| Compound | Space group | System | Method | Remark | Result |
|---|---|---|---|---|---|
| SrPtAgGa2 | P4/nmm | - | HSE06 | - | average DOS within approximately ±0.2 eV of the Fermi level 0.448 states/eV per atom |
| (100)-oriented Ba5O4 surface | I4/m, #87 | 8.7 Å thin film | r2SCAN+D3(BJ) | - | average DOS within approximately ±0.2 eV of the Fermi level 0.400 states/eV per atom |
| Nb3Mo2Ru | Cmmm | (010) surface, 13.5 Å film | HSE06 | doubtful | average DOS within approximately ±0.2 eV of the Fermi level 0.490 states/eV per atom |
| (010)-oriented TiNiAl6 surface | C2/m, #12 | 9.8 Å thin film | LDA | - | average DOS within approximately ±0.2 eV of the Fermi level 0.600 states/eV per atom |
| (010)-oriented IrRhAl4 surface | C2/m, #12 | 7.1 Å thin film | optB88-vdW | - | average DOS within approximately ±0.2 eV of the Fermi level 0.392 states/eV per atom |
| YSc4 | I4/mmm | - | rev-vdW-DF2 | - | average DOS within approximately ±0.2 eV of the Fermi level 1.947 states/eV per atom |
| MgAuZn2 | I4/mmm | - | PBEsol | - | average DOS within approximately ±0.2 eV of the Fermi level 0.208 states/eV per atom; ⟨v_F⟩ 10.68 10⁵ m/s; VRH shear modulus G 35.26 GPa; polycrystalline Young's modulus (Hill) 94.27 GPa; single-crystal elastic constant C11 138.5 GPa; single-crystal elastic constant C12 76.49 GPa |
| HfTa4Si3 | I4/mcm | (100) surface, 10.0 Å film | HSE12s | - | average DOS within approximately ±0.2 eV of the Fermi level 0.594 states/eV per atom |